First-principles data

With HSEsol, we obtain for an In4IrCa(0 0 1) slab (No. 51) (14.9 Å thin film) a work function of 3.5 eV. Calculations on a (100) film of AlGaCa6 (t_film ≈ 13 Å, surface ∥ parent {110}_tet, Cd replacing the outermost Al) with r2SCAN yield a work function of 2.9 eV. Calculations on a Rh2Ti2Y(1 0 0) slab (No. 139) (8.4 Å thin film) with r2SCAN yield a work function of 3.7 eV. Calculations on an Al3ZnSc2(10-10) slab (No. 194) (9.2 Å thin film) with r2SCAN yield a work function of 3.6 eV. With r²SCAN+SOC, we obtain for an Au4Pd3Y(1 0 0) slab (No. 71) (4.0 Å thin film) a work function of 4.5 eV. Calculations on a Nb2Ti3(0 0 1) slab (No. 139) (21.8 Å thin film) with PBEsol yield a work function of 3.4 eV. Calculations on a Ta2Zr(10-10) slab (No. 194) (4.8 Å thin film) with r²SCAN+D3(BJ) yield a work function of 3.8 eV. Calculations on the (110) surface of InNiSb (F-43m) (10.9 Å film) with optB86b-vdW yield a work function of 4.6 eV. With rVV10, we obtain for a sheet of NiSeS (No. 166) (1-layer-thick film) a work function of 5.1 eV. Calculations on a Ru2ZrSi2(1 0 0) slab (No. 139) (8.1 Å thin film) with vdW-DF-cx yield a work function of 4.9 eV. With PBEsol, we obtain for a SnRhLa(10-10) slab (No. 189) (19.3 Å thin film) a work function of 2.8 eV. Calculations on a NiPd2Te2(0 1 0) slab (No. 72) (22.5 Å thin film) with HISS yield a work function of 4.9 eV. With r²SCAN+SOC, we obtain for the (100) surface of ZrIn3 (I4/mmm) (4.2 Å film) a work function of 4.0 eV. Calculations on a (100) film of Sn3PdBa (thickness ≈ 10 Å, Pt substituted for the outermost Pd) with PBEsol yield a work function of 3.8 eV. Calculations on a Pd2Pt2Sr2P3(1 0 0) slab (No. 119) (6.3 Å thin film) with HSE06 yield a work function of 4.0 eV. With r2SCAN, we obtain for a Ni5Ge(1 0 0) slab (No. 12) (3.7 Å thin film) a work function of 4.1 eV.